Computed values

Task: estimate the HSE06 (partly with r2SCAN force constants) + T-matrix and Boltzmann transport result for a Co-on-C substitution in 4H-CSi (4H phase, Co displaced from the quasi-cubic C site into an interstitial-vacancy-like geometry, -1 charge state, 1×10²⁰ defects per cm³, without phonon-electron scattering, isotropic average) (remark: the same calculation in r2SCAN missed its lab check on dopants that give free carriers; the defect's scattering is probably a little low; from a small supercell, whose images affect the defect strongly).
Answer: lattice thermal conductivity κL at 300 K including only the force-constant perturbation of the defect 179 W/m·K